Computed values

compound & space group & system & measured & method & result \\
\hline
Pd3Cu3Al2 & R-3m & at 4 GPa & - & PET-OMAD-S (machine-learned potential) & volume 12.9 Å³/atom \\
orthorhombic perovskite BaTiO3 & - & -1.6% (001) biaxial strain & unstrained BaTiO3 (tetragonal, P4mm): smallest direct gap = 3.05 eV (single crystal, 298 K, from k^2 extrapolation, optical absorption edge) & PBE0 & calculated smallest direct gap 4.579 eV \\